| compound | space group | case | method | remark | λ | electronic mean free path at T = 300 K [nm] |
|---|---|---|---|---|---|---|
| ScCuIn | F-43m | on the lattice of ScZnIn | r2SCAN | - | 0.594 | 3.326 |
| Cu1 Mo1 Ti1 | P4/nmm | (100) biaxial strain, ε∥ = +1.5%, ε⊥ = 0 | PBEsol | - | 0.268 | 9.462 |
| Cu1 Ge1 La1 Y1 | Amm2 | - | r2SCAN | - | 0.880 | 1.934 |
| Al3 Cu1 La2 | Cm | - | r2SCAN | doubtful | 0.230 | 9.925 |